Computed values

With scalar-relativistic r2SCAN, we obtain for the Re + Tl system (two neutral atoms in free space) (lowest-energy electronic solution found, classical scattering integral over the repulsive part of the pair potential, Re impact on Tl at rest, energy as E_lab) (remark: not checked against measurements) a nuclear stopping cross section per target atom at a projectile energy of 191 eV of 567 eV Å², a nuclear stopping cross section per target atom at a projectile energy of 573 eV of 1110 eV Å², a nuclear stopping cross section per target atom at a projectile energy of 1911 eV of 2190 eV Å² and a nuclear stopping cross section per target atom at a projectile energy of 5733 eV of 3830 eV Å².